Simulation summary

We ran PBEsol on Ta2C (I4/mcm) (on the lattice of Mn2C) and found that its density of states within about 0.2 eV of the Fermi level is 0.254 states/eV per atom.
When SnHg3STe3 (P3m1) (on the lattice of SnCd3STe3) is calculated with HSE06, the calculated band gap is 0.0 eV.
When tetragonal Bi1 Cu2 In2 Sb1 (P-4m2) (at 1 GPa) is calculated with MS-B86bl (remark: doubtful: the k-mesh, or the interpolation on it, may be too coarse), the density of states within about 0.2 eV of the Fermi level is 0.498 states/eV per atom.
When orthorhombic Pt1 Te3 Y4 (Cmmm) is calculated with SevenNet-l3i5 (machine-learned potential), the volume is 29 Å³/atom.
We ran HSE06 on monoclinic Al2 Cd2 F2 Ge1 O8 Si1 (C2) (-2.4% uniaxial strain along [010]) and found that its lattice constant a is 6.506 Å, its lattice constant b is 8.393 Å, its lattice constant c is 7.101 Å, its density is 5.192 g/cm³, its mean distance to the nearest neighbour is 1.802 Å and its shortest distance from Al to its first shell of neighbours is 1.840 Å.
When cubic Ag1 Ru1 (Pm-3m) is calculated with optB88-vdW (remark: doubtful: the cell is unstable against strain in DFT), the elastic constant C11 is 158.2 GPa, the elastic constant C12 is 184.7 GPa and the elastic constant C44 is 137.0 GPa.
We ran PET-OMAD-S (machine-learned potential) on monoclinic C1 Si7 Sn4 (Pm) and found that its lowest optical phonon at the zone centre (negative if imaginary) is 39.96 cm⁻¹.
When trigonal Ba3 S1 Se2 (P-3m1) (+2% biaxial strain in the (11-20) plane) is calculated with HSE06, the lattice constant a is 4.687 Å, the lattice constant c is 11.59 Å, the density is 4.615 g/cm³, the mean distance to the nearest neighbour is 3.275 Å, the shortest distance from Se to its first shell of neighbours is 3.312 Å and the longest distance from Se to its first shell of neighbours is 3.362 Å.